When O-for-S substitution in a suspended 2H Janus WSSe monolayer is calculated with rev-vdW-DF2, the most stable charge with Fermi level in mid gap is 0.00 e.